Computed values

formula  system  functional  remark  Cu 2p3/2 binding energy shift relative to the substrate peak [eV]
clean Cu$_{2}$O(111) slab  surface Cu atom (bonded to O, and to Cl of the adsorbate; 0.6 Å below the adsorbate-free surface's top heavy atom) beside intact adsorbed SiMe3Cl, surface concentration Γ = 0.81 nm⁻²  PBEsol ΔSCF on r²SCAN+rVV10 geometries  its lab check passed, but had no case like this; another termination may be more stable; the surface is metastable, as it has a lower form; includes a rearrangement of the slab; at best metastable, as a reacted form is lower; less sure for a transition metal in a compound  0.34